First-principles data

crystal, symmetry, case, functional, remark, result
gaseous Sn(O)Me, -, name: methyloxotin, binary-encounter-Bethe (BEB) theory on G0W0 levels//ωB97X-D3(BJ), not checked against measurements, electron impact energy at maximum σ_ion 68 eV
Ti2AlC, "P63/mmc, #194", "migration of the He interstitial, highest value over in-plane directions of (001), 1 bar of He, hypothetical dilute solution without any compound forming", r²SCAN + harmonic transition-state theory, not checked against measurements, log₁₀[Φ/(atoms m⁻¹ s⁻¹)] at 100 °C -23.7; log₁₀[Φ/(atoms m⁻¹ s⁻¹)] at 400 °C -6.0; log₁₀[Φ/(atoms m⁻¹ s⁻¹)] at 800 °C 2.3
ferroelectric orthorhombic HfO2, -, "substitutional Sr impurity at the Hf site (SrHf), charge -1, spin 1/2, about C1 symmetry, nucleus: Sr with 8 O at 2.32 to 3.04 Å, part of the defect, 2.33 Å from the atom with the most spin", PBEsol on HSE06 geometries, this charge is never the stable one; the electron may be partly the host's own; the isotropic part lacks core polarization, isotropic hyperfine interaction constant A_iso for ⁸⁷Sr -13.8 MHz; b(⁸⁷Sr) (hyperfine convention A∥ = a + 2b) -7.10 MHz
alpha-quartz SiO2, "P3221, #154", "Zr-H pair (Zr(Si)–H(i)), minimum-energy configuration at every charge state", DD-r²SCAN, not checked against measurements, "lowest principal elastic dipole moment at charge -1 and EF = Ev (positive sign: defect expands the lattice) 2.7 eV; second-largest principal value of the elastic dipole tensor Pij at q = -1 with the Fermi level at the valence band edge (positive sign for expansion) 7.8 eV; P1 in the -1 charge state for EF = Ev (elastic dipole principal values ordered P1 ≥ P2 ≥ P3, positive for dilatation of the crystal) 10.9 eV"
amorphous In-Ga oxide (In:Ga = 1:1), -, "In atom (neighbours O at 2.06, 2.09, 2.10, 2.20 and 2.26 Å; nearest metal Ga at 3.08 Å; 4.66 Å from the defect) at an O vacancy (charge +1; the missing O was bonded to 1 In and 2 Ga; nearest metals Ga at 1.6 Å, In at 2.1 Å, Ga at 2.8 Å, In at 3.4 Å and Ga at 3.5 Å)", LAK on r²SCAN geometries, a learned potential made the glass, s-channel spin population in the atom's projector augmented-wave sphere 0.004 electrons; atomic p spin population (PAW sphere) 0.002 electrons; atomic d spin population ρd within the PAW radius 0.001 electrons
a single Cl adatom on Zr(0001), -, -, DFT (PBEsol), -, "closest Zr separation at the energetically most favourable adsorption site 2.63 Å; Δz from the clean surface's topmost atom, at the most stable binding site 1.81 Å; absolute Hirshfeld spin moment of the adatom at its most stable site 0.00 μ_B; E(hcp) − E(fcc) 0.008 eV"
a-GaZnO (Ga:Zn = 2:1), -, "O atom (bonded to 2 Ga and 1 Zn at 1.82 to 1.94 Å) (the lower in coupling of 2 such), no defects, quench #3", LAK on r²SCAN geometries, such values missed their lab check; a learned potential made the glass, electric quadrupole coupling constant C_Q of the O-17 nucleus 3.58 MHz
W(110)/a-Al2O3/W(110) stack with 6.2 extra O atoms per nm², -, added F atom (bonded to 1 Al at 1.81 Å and 1 W at 2.06 Å with an angle of 126°; 1.8 Å into the amorphous Al2O3 from the electrode's outer plane) at F on O's site (1.8 Å into the amorphous Al2O3 from the electrode's outer plane) in a stack, LAK ΔSCF on r²SCAN geometries, "atoms' shifts narrowly missed their lab check; one small model of the interface; the stack has a lower, rebuilt form; includes a wider rearrangement of the stack; atoms move off their sites; the oxide's binding energies are probably too high", "F 1s BE (vs. EF, calibrated to one measured line) 685.68 eV"